According to hybrid DFT (HSE06), Al_Ga with added H near the a-HfO2/a-InGa3Zn2O8 interface (in the amorphous InGa3Zn2O8, 1.1 Å away from interface 1) (remark: one site in one model; one charge is only metastable; this method missed its lab check) has a transition level above valence band of amorphous InGa3Zn2O8 (+1/-1) of 4.11 eV.
According to hybrid DFT (HSE06), a Ga vacancy near the interface of amorphous Al2O3 on amorphous InGa3Zn2O8 (2.2 Å into the amorphous InGa3Zn2O8 from interface 1) (remark: one site in one model; the glass itself may hold the carrier; this method missed its lab check) has a transition level above valence band of amorphous InGa3Zn2O8 (+2/+1) of 0.79 eV.